Computed values

| formula | space group | system | method | remark | result | experiment |
|---|---|---|---|---|---|---|
| Mg3 S1 Se1 Te1(11-20) surface | P3m1 | t<sub>film</sub> = 8.6 Å | PBE0@PBE | - | theoretical E$_{g}$ (direct) 3.771 eV | - |
| Cu$_{2}$WP$_{2}$Cl$_{2}$ | - | W-site Ta (Ta$_{\mathrm{W}}$) in a sheet, 1/4 substitution | PW91 | doubtful | ionisation energy 4.52 eV | - |
| hexagonal diamond (carbon) | - | (0001)-oriented surface, 12.5 Å thick hydrogen-passivated film | HSE06@PBE | - | theoretical E$_{g}$ 3.04 eV | C (diamond, Fd-3m): band gap 5.47 eV (undoped) |
| hexagonal close-packed metallic silver | - | (0001)-oriented surface, slab thickness = 7.0 Å | DFT (LDA) | doubtful: it includes the strain energy of another functional's geometry | surface formation energy 1.20 J/m² | Ag (phase not stated): mean surface energy 1.12 J/m² (at melting point) |